* tantalum disilicide (P6<sub>2</sub>22): PBEsol + defect scattering theory (remark: not checked against measurements; this defect holds the excess only below a site fraction of about 5e-12 at 400 °C) Δρ<sub>0</sub> per at.% excess Ta, Si-vacancy-compensated, dilute limit 134 uOhm cm
* Ta2Si (I4/mcm): RPBE + defect scattering theory (remark: not checked against measurements; this defect holds the excess only below a site fraction of about 2e-05 at 400 °C; spin-orbit coupling would change it) Δρ<sub>0</sub> per at.% excess Ta, Si-vacancy-compensated, dilute limit 44.6 uOhm cm